crystal & space group & case & functional & remark & average electron effective mass [m_0] \\
\hline
AgAlZrSe$_4$ & I$\bar{4}$, #82 & - & SCAN+rVV10 & - & 0.83 \\
Cs$_2$Ba$_2$PAs & P4mm, #99 & - & LAK & - & 0.33 \\
Li$_3$NbS$_2$Se$_2$ & Cmm2, #35 & biaxial ε$_∥$ = +1.6%, (100) plane & SCAN & - & 1.81 \\
CHBr$_3$ & P6$_3$, #173 & at p = 8 GPa & TASK & - & 0.81 \\
Cs$_2$HfBr$_5$I & I4mm, #107 & biaxial ε$_∥$ = +2%, (110) plane & LAK & doubtful & 1.66 \\
C$_4$H$_4$GaI$_3$N$_2$ & P$\bar{1}$, #2 & biaxial ε$_∥$ = -2.4%, (010) plane & HSE06+D3(BJ) & doubtful & 4.32 \\
Sr$_2$Nb$_2$O$_7$ & Cmc2$_1$, #36 & - & r2SCAN & - & 1.07 \\
Sc$_2$S$_2$Se & R$\bar{3}$m, #166 & - & r2SCAN+D3(BJ) & - & 0.82 \\